| Compound | Space group | Case | Functional | Volume [Å³/atom] |
|---|---|---|---|---|
| ordered CdS0.5Se0.5 | P4/mmm | started as Pmm2 | TPSS | 22.0 |